{"formula": "(101) surface of α-cristobalite SiO2 with a single-silanol density of 4.9 nm⁻²", "case": "Hf atom (in C8H12HfNO2; bonded to N, 2 O and 5 C, and to O of the surface) of the adsorbed product of the step O-Hf(C5H5)(NMe2)2* + HCOOH → O-Hf(C5H5)(NMe2)(O2CH)* + HNMe2 (earlier: HfCp(NMe2)3 binds at O-H and loses NMe2 as HNMe2), θ = 0.61 nm⁻²", "xc": "PBEsol ΔSCF on r2SCAN+rVV10 geometries", "remark": "not checked against measurements; the product may have lower forms; less sure for a transition metal in a compound", "Hf 4f7/2 XPS chemical shift relative to hafnium bonded to 3 N and 5 C in gaseous cyclopentadienyl tris(dimethylamino)hafnium [eV]": 1.18}
{"formula": "monoclinic HfO2(-111) hydroxylated to 2.3 bridged and 2.3 terminal OH groups/nm²", "case": "Hf atom (in C12H15HfO; bonded to O and 10 C, and to O of the surface) of the adsorbed product of the step O-Hf(MeCp)2(OMe)* + H2O → O-Hf(MeCp)2(OH)* + MeOH (earlier: Hf(MeCp)2Me(OMe) binds at O-H and loses Me as CH4), θ = 0.76 nm⁻²", "xc": "HSE06 ΔSCF on r2SCAN+rVV10 geometries", "remark": "not checked against measurements; the product may have lower forms; less sure for a transition metal in a compound", "core-level Hf 4f7/2 binding-energy shift (relative to Hf bonded to O and 11 C in gaseous Hf(MeCp)2Me(OMe)) [eV]": 0.51}